r2SCAN+rVV10 predicts that an N atom (bonded to H and 2 C) of intact adsorbed pyrrole on pristine p(2×2)-reconstructed Ge(100) with buckled dimers (coverage 0.78 per nm²) has a bond distance R(N–H) of 1.02 Å, a min. N-C bond distance of 1.34 Å, a largest bond length d(N–C) of 1.38 Å and a vertical distance above the highest heavy atom of the adsorbate-free surface of 1.6 Å.

r2SCAN+rVV10 predicts that a C atom (bonded to H and 2 C, and to Al of the surface; C-C 1.41 to 1.48 Å, C-surface Al 2.31 Å) of adsorbed Pt(MeCp)Me3 (with a ligand detached from its metal) on bare AlN (10-10) substrate (coverage 1.08 per nm²) (remark: partly dissociated, with a bond stretched by over 18%) has a bond distance R(C–H) of 1.10 Å and a vertical distance above the highest heavy atom of the adsorbate-free surface of 1.9 Å.

r2SCAN+rVV10//rev-vdW-DF2 predicts that the reaction NH* → H* + N* on Al/Co-terminated CoAl(110) precovered with 6.6 AlCl per nm² (0.91 nm² cell) (remark: not checked against measurements; the slab's lower magnetic state isn't used) has a reaction energy with each species adsorbed separately of 0.09 eV.

r²SCAN predicts that the 13 O atoms (those within 4 Å of the defect) at interstitial H (charge -1; as H on metal; nearest metals In at 1.9 Å, Ga at 1.9 Å, Zn at 2.6 Å, Ga at 2.8 Å and Zn at 3.1 Å) in amorphous 1:4:1 indium-gallium-zinc oxide (remark: not checked against measurements; a learned potential made the glass; usually not the lowest form at this charge; includes a lasting rearrangement of the glass; without the cell's charged background, about 0.2 eV higher per unit of positive charge) has an initial-state contribution to the mean oxygen 1s binding-energy shift from the same atoms in the absence of the defect of -0.09 eV.

HISS predicts that a V_O–S complex near the o-Hf0.5Zr0.5O2(100)/a-SiO2 interface (0.7 Å into the orthorhombic Hf0.5Zr0.5O2 from interface 1) (remark: one site in one model; a lower state of another sort isn't counted; the defect moves or rebonds away from this site; includes a wider rearrangement of the stack; not checked against measurements) has a binding energy (positive if bound) relative to a free S atom (Fermi level at the VBM of orthorhombic Hf0.5Zr0.5O2) of 11.06 eV.

LAK on r2SCAN geometries predicts that a Ga atom (neighbours O at 1.82, 1.84 and 1.87 Å; nearest metal Ga at 2.54 Å; 1.95 Å from the defect) with the most spin in its sphere at an O vacancy holding one H (charge 0; as H on metal; the missing O was bonded to 3 Ga; nearest metals Ga at 1.6 Å, Ga at 2.0 Å, Ga at 2.1 Å, Zn at 3.2 Å and Zn at 3.3 Å) in amorphous Ga-Zn oxide (Ga:Zn = 1:1) (remark: a learned potential made the glass; it may ionize in a larger cell; this form is never the stable one in HSE06) has a s contribution to the local spin moment in the PAW sphere of 0.089 electrons, an atomic p spin population (PAW sphere) of 0.103 electrons and a nd↑ − nd↓ in the atom's PAW sphere of 0.013 electrons.

r2SCAN with half a core hole gives an O atom (neighbours In at 2.04 Å (which has 5 O), In at 2.12 Å (6 O), In at 2.23 Å (6 O), Zn at 2.25 Å (5 O); 3.05 Å from the defect) at an O vacancy (charge +2; the missing O was bonded to 2 In, 1 Ga and 1 Zn; nearest metals In at 2.3 Å, Zn at 2.5 Å, Ga at 2.8 Å, In at 2.8 Å and Ga at 3.0 Å) in amorphous 1:1:2 indium-gallium-zinc oxide (1 eV broadening, energy scale calibrated to ZnO's measured peak) (remark: not checked against measurements; a learned potential made the glass) an O K-edge absorption intensity at the top of peak 1 of 3 (as a cross section) of 0.91 Mb, a maximum cross-section σ_max of O K-edge absorption peak 2 of 3 of 0.90 Mb and a photoabsorption cross-section σ at the 3rd of 3 O K-edge peaks of 0.76 Mb.

rev-vdW-DF2 gives NH3(ads) → NH2(ads) + H(ads) on Mo(321) at a (CH3)3CN precoverage of 3.0 nm⁻² (1.67 nm² cell) (remark: not checked against measurements; the layer rearranges into a lower form than its reference; the layer has a lower arrangement that the search missed; the search may have missed a lower arrangement of the layer) a reaction energy with each species adsorbed separately of -1.37 eV.